Simulation summary

| Compound | System | Functional | Remark | Result |
|---|---|---|---|---|
| Si(100)-(2×1), with one H on each dimer atom | band of the rock of CH3 bonded to Si (the highest in wavenumber of 3 such; 3 modes per cell) at the reacting site after the step Si-H* + SiMe3Cl → Si-SiMe3* + HCl, 1.2 nm² cell | DFT-PBEsol | the product may have lower forms | intensity-weighted band centre (harmonic) 820 1/cm |
| Q³ α-cristobalite SiO2(101) surface (4.9 SiOH nm⁻²) | band of the bend of OH bonded to Si (mixed with the motion of the slab's own bonds; the lower in wavenumber of 2 such; one mode per cell) at the reacting site before the step O-SiH2I* + H2O → O-SiH2(OH)* + HI (earlier: SiH2I2 binds at O-H and loses I as HI), in-plane cell area of 1.6 nm² | rev-vdW-DF2 | such values missed their lab check in r2SCAN+rVV10; less sure, as it couples to atoms that were held | harmonic frequency ω 819 1/cm |